Computed values

ZnMn4O5 (space group I4/m, no. 87) was studied in r²SCAN+U, where its compression modulus equals 166 GPa.
MnScN2 (space group P3m1, no. 156) was studied in DFT-r2SCAN (remark: the magnetic order is undecided), where its magnetic moment per atom equals 0.00 μ_B/atom.